Calculated properties

| Formula | Space group | Case | Theory | Result |
|---|---|---|---|---|
| AgScSe2 | P3m1 | (01-11) surface | r²SCAN | surface formation energy 0.37 J/m^2 |
| SF7B | F23, No. 196 | - | HSE06 | computed electronic band gap 6.88 eV |
| CaCs4P | P4/nmm, No. 129 | - | r²SCAN | mass density 2.35 g/cm³; energy above the convex hull of competing phases 37 meV atom⁻¹; atomization energy per atom 1.82 eV per atom; Fermi-level density of states 0.48 per eV per atom |
| CoFe3LaSb12 | R-3, No. 148 | temperature: 300, mass of: La, mass: 232.0 | Boltzmann equation in r²SCAN, with La's mass set to 232 | share of κ_lat due to interband phonon tunnelling at room temperature (r2SCAN, Boltzmann equation, mass substitution on one element) 5.65 %; 4-phonon to total scattering rate ratio τ_4ph⁻¹/τ_tot⁻¹ for heat-carrying modes with one element's mass rescaled (phonon BTE, r2SCAN, 300 K) 6.4 %; mean free path Λ50 at which the normalized cumulative κ_lat reaches 0.5 (r²SCAN BTE, one element's mass modified, T = 300 K) 25.9 nm; r2SCAN phonon thermal conductivity in the a direction at room temperature from Boltzmann transport theory with one element's mass artificially altered 3.29 W m-1 K-1; κl,b (300 K, BTE, r2SCAN, mass substitution on one element) 3.29 W m-1 K-1; c-axis lattice thermal conductivity at room temperature from the Boltzmann transport equation in r2SCAN with the atomic mass of one element altered 3.64 W m-1 K-1 |